At the r2SCAN level, SrCaIrRh3 in R3m shows a mean density of states in a window of roughly ±0.4 eV centred on E_F of 0.986 states/eV per atom and a mixing energy relative to Ca₂IrRh₃ and Sr₂IrRh₃ in the R3̄m structure of 11.47 meV atom⁻¹.

According to PBEsol+U, a (110) slab of iron hafnium fluoride (Fe₂HfF₈) in #121 (7.0 Å film) has a VBM depth below vacuum of 6.52 eV.